r2SCAN+rVV10 run on VTl3Se4 [I-43m] finished: frequency of the highest phonon mode = 381 1/cm, highest long-wavelength LO phonon frequency ω_LO = 381 1/cm, ⟨ω_ph⟩ = 114 1/cm, T_D derived from the average phonon frequency = 219 K, largest frequency gap in the phonon band structure = 137 1/cm, phonon zero-point energy E_ZP = 21.2 meV/atom
r2SCAN+rVV10 run on As2S3 [R-3m] (remark: has imaginary modes) finished: maximum imaginary frequency in the phonon spectrum (given as negative) = -91 1/cm, frequency of the highest phonon mode = 343 1/cm
HSE06 + spin-orbit coupling run on LiBaP [P63/mmc] finished: undoped Seebeck coefficient at 900 K = -230 μV/K
r2SCAN+rVV10 and r2SCAN run on Ag2GeTe3 [Cmc21] finished: maximum e_33 over all directions = 0.16 C m⁻², largest longitudinal piezoelectric charge coefficient = 1.9 pC/N, highest shear-mode piezoelectric charge coefficient = 7.9 pC/N, unsigned hydrostatic piezo coefficient d_h = 2.5 pC/N, highest longitudinal piezoelectric coefficient g = 12.8 mV m/N, highest thickness coupling coefficient k_t² = 0.2 %
r2SCAN + spin-orbit coupling run on C18H6Mg3O12 [R-3], valence-band holes (remark: The holes are so heavy that they may hop rather than move in bands, which the calculation assumes) finished: highest power factor normalised by the relaxation time at 300 K = 6.3 ×10¹⁰ W/(m K² s), highest power factor normalised by the relaxation time at 600 K = 8.5 ×10¹⁰ W/(m K² s), highest power factor normalised by the relaxation time at 900 K = 10 ×10¹⁰ W/(m K² s)
r2SCAN+U run on perovskite UKO3 finished: mean atomic volume = 16.0 Å³/atom
r2SCAN meta-GGA run on SrAg2V4O12 [P4/nbm] finished: average on-site force constant of Ag = 54 N/m, average on-site force constant of Sr = 112 N/m, average on-site force constant of V = 748 N/m, average on-site force constant of O = 242 N/m
r2SCAN+U and HSE06 run on MgFeV(P2O7)2 [P1] (remark: signs depend on the cell's orientation) finished: piezoelectric stress coefficient e21 = -0.17 C m⁻², piezoelectric stress coefficient e22 = -0.36 C m⁻², piezoelectric stress coefficient e23 = -0.30 C m⁻², piezoelectric stress coefficient e24 = 0.02 C m⁻², piezoelectric stress coefficient e25 = 0.00 C m⁻², piezoelectric stress coefficient e26 = -0.05 C m⁻²
r2SCAN meta-GGA run on Sr2TaO3N [Immm] (remark: has imaginary modes; without LO-TO splitting) finished: highest Γ-point phonon frequency = 628 1/cm
r2SCAN + spin-orbit coupling run on strontium diphosphate [Pnma], n-type carriers finished: Seebeck coefficient α for a doping density of 1e+18/cm³ at 300 K = -409 μV/K, Seebeck coefficient α for a doping density of 1e+19/cm³ at 300 K = -218 μV/K, Seebeck coefficient α for a doping density of 1e+20/cm³ at 300 K = -72 μV/K
HSE06 + spin-orbit coupling run on CsHS2O7 [P-1], n-type carriers finished: Seebeck coefficient α for a doping density of 1e+18/cm³ at 300 K = -417 μV/K, Seebeck coefficient α for a doping density of 1e+19/cm³ at 300 K = -226 μV/K, Seebeck coefficient α for a doping density of 1e+20/cm³ at 300 K = -75 μV/K
r2SCAN meta-GGA run on MnZrP [Pnma] finished: rms displacement of P along the a axis at 298 K = 0.060 Å, root mean square displacement (RMSD) of P along the crystallographic b axis at 298 K = 0.058 Å, rms displacement of P along c at 298 K = 0.068 Å